Computed values

Compound, Space group, System, Theory, Remark, Surface energy per unit area [J m⁻²], expt.
NaLiAl₂O₄, C2/m, "(010) surface, slab thickness = 5.7 Å", DFT-PBEsol, -, 1.59, -
Ta₂VSi₆, C222, "(001) surface, slab thickness = 6.5 Å", PET-MAD-S 1.6 (machine-learned potential), -, 2.38, -
Ru₂Cu₃Al₅, C2/m, "(110) surface, slab thickness = 11.9 Å", MACE-MPA-0 (machine-learned potential), -, 1.62, -
TaVO5, P21/m, "(010) surface, 7.5 Å film", r²SCAN+rVV10, doubtful: it includes the strain energy of another functional's geometry, 0.79, -
2H-silver, -, "(112̄0) surface, slab thickness = 7.3 Å", EAM (force field), -, 0.76, Ag (Fm-3m): mean surface energy = 1.14 J/m² (crystal-vapour)
Ga₅N₂P₂As, R3m, "(112̄0) surface, slab thickness = 5.4 Å", DFT (LDA), -, 0.76, -
HfTi₂Si₃C₆, Cm, "(010) surface, slab thickness = 14.5 Å", DFT-PBEsol, doubtful: it includes the strain energy of another functional's geometry, 1.89, -
L11 NiCu, -, "(101̄0) surface, slab thickness = 4.3 Å", DFT-r2SCAN, -, 2.25, -
pseudobrookite-type magnesium dititanate, -, "(010) surface, slab thickness = 9.8 Å", DFT-PBE, -, 1.11, -
HfZr₂N₃, C2/m, "(100) surface, slab thickness = 6.9 Å", DFT-PBE, -, 1.40, -
SiC (silicon carbide), R3̄m, "(112̄0) surface, slab thickness = 4.6 Å", DFT-PBE, -, 2.24, "SiC (hexagonal, P63mc): mean surface energy = 3 J/m²"
hexagonal lanthanum oxysulfide, -, "(101̄1) surface, slab thickness = 9.3 Å", PBEsol+D3(BJ), doubtful: it includes the strain energy of another functional's geometry, 0.96, -
LaFe₂Si₂, I4/mmm, "(100) surface, slab thickness = 8.1 Å", DFT (LDA), doubtful: it includes the strain energy of another functional's geometry, 2.30, -
ordered W₀.₅Mo₀.₅Si₂, C2/m, "(100) surface, slab thickness = 8.1 Å", PET-OMAD-S (machine-learned potential), -, 2.49, -
L10 NiFe, -, "(110) surface, slab thickness = 5.2 Å", DFT-PBEsol, -, 2.75, -
VPtSi, F4̄3m, "(110) surface, slab thickness = 8.2 Å", RPBE, doubtful: it includes the strain energy of another functional's geometry, 1.59, -
TiN, P63/mmc, "(10-10) surface, 7.6 Å film", DFT-PBEsol, -, 2.48, -
monoclinic InGaO₃, -, "(001) surface, slab thickness = 17.9 Å", MACE-MPA-0 (machine-learned potential), -, 1.27, -
In₂AgSn, P4/mmm, "(110) surface, slab thickness = 4.7 Å", DFT-PBE, -, 0.41, -
orthorhombic palladium monogermanide, -, "(010) surface, slab thickness = 7.2 Å", DFT-PBE, doubtful: it includes the strain energy of another functional's geometry, 1.11, -
PtNiGe₂, P2₁/m, "(010) surface, slab thickness = 3.6 Å", DFT-PBEsol, -, 1.21, -
CrFeB2, Pmc21, "(010) surface, 12.2 Å film", DFT-PBEsol, -, 3.68, -
HfWO₄, Cmmm, "(010) surface, slab thickness = 6.9 Å", DFT-PBEsol, -, 0.97, -
NiAuSn₈, C222, "(010) surface, slab thickness = 5.7 Å", PET-OMat-S (machine-learned potential), -, 0.28, -
ferroelectric sodium nitrite, -, "(010) surface, slab thickness = 8.2 Å", MACE-MPA-0+D3(BJ) (machine-learned potential), -, 0.56, -
beta-germanium nitride, -, "(0001) surface, slab thickness = 7.8 Å", SCAN, doubtful: it includes the strain energy of another functional's geometry, 2.26, -
CSi₃, P3m1, "(112̄0) surface, slab thickness = 5.1 Å", DFT (LDA), doubtful: it includes the strain energy of another functional's geometry, 1.20, -
vacancy-ordered double perovskite potassium hexabromoplatinate, Fm3̄m, "(111) surface, slab thickness = 12.2 Å", PET-OMat-S (machine-learned potential), -, 0.04, -
HfTiGe2, Amm2, "(010) surface, 7.6 Å film", DFT-PBEsol, -, 1.80, -
PdSi (palladium monosilicide), Pmmn, "(001) surface, slab thickness = 5.0 Å", PET-OMAD-S (machine-learned potential), -, 1.15, -
ScCoTe, F4̄3m, "(110) surface, slab thickness = 6.4 Å", PET-OMat-S (machine-learned potential), -, 1.08, -
InN, F-43m, "(110) surface, 16.1 Å film", DFT-r2SCAN, -, 1.53, -